DFT results

- isolated slab with 5 metal-atom layers built from bulk P42/nmc HfO2 in the (101) orientation, indexed on a 3.6 × 3.6 × 5.2 Å cell, with 2 × (O replaced by 2 F) on each face per 45 Å² cell: r2SCAN+rVV10 (remark: not checked against measurements; it may have no barrier to the lower form; only metastable) effective co-ordination number of cation layer 1, counting inwards from each face and averaging the two 5.5, effective co-ordination number of cation layer 2, counting inwards from each face and averaging the two 6.2, effective co-ordination number of cation layer 3, counting inwards from each face and averaging the two 6.4
- unsupported (010) nanosheet comprising 6 cationic layers of antipolar Pbca-Hf0.5Zr0.5O2, indexed on a 10.0 × 5.2 × 5.1 Å cell, Hf and Zr in alternate planes, at -1.5% biaxial strain, bare: r2SCAN+rVV10 (remark: not checked against measurements) ECoN in cation layer 1 (numbered from the side with the higher vacuum level) 5.1, ECoN in cation layer 2 (numbered from the side with the higher vacuum level) 6.8, ECoN in cation layer 3 (numbered from the side with the higher vacuum level) 6.8, ECoN in cation layer 4 (numbered from the side with the higher vacuum level) 6.8, ECoN in cation layer 5 (numbered from the side with the higher vacuum level) 6.8, ECoN in cation layer 6 (numbered from the side with the higher vacuum level) 5.1